Simulation summary

[r2SCAN+rVV10] ZrMnP₂S [P2₁/m]: volume = 16.0 Å³ per atom
[r2SCAN+rVV10] LaBi₃O₆ [P2/c]: volume = 18.1 Å³ per atom
[r2SCAN+U+rVV10] AlSnNbO₆ [P2], no spin: volume = 10.6 Å³ per atom
[r2SCAN+rVV10] cadmium diarsenide [I4₁22]: volume = 24.9 Å³ per atom
[r2SCAN+U] Fe₂MoO₆ [Cmc2₁]: volume = 14.8 Å³ per atom
[DFT (r2SCAN)] LaTa₅N₄ [Cmcm]: volume = 13.8 Å³ per atom
[r2SCAN+U] Mg₁₄ZnFeO₁₆ [Pmmm]: volume = 9.4 Å³ per atom
[DFT (r2SCAN)] CoNiSi₄ [P4/mmm]: volume = 12.6 Å³ per atom
[DFT (r2SCAN)] Zr₅B₄ [R3̄m]: volume = 14.7 Å³ per atom
[DFT (r2SCAN)] Ti₄O₃N₂ [P4/mmm]: volume = 10.8 Å³ per atom
[DFT (r2SCAN)] CaZr₃P₄ [R3̄m]: volume = 19.8 Å³ per atom
[DFT (r2SCAN)] Al₄SiC₂ [P6₃/mmc]: volume = 12.5 Å³ per atom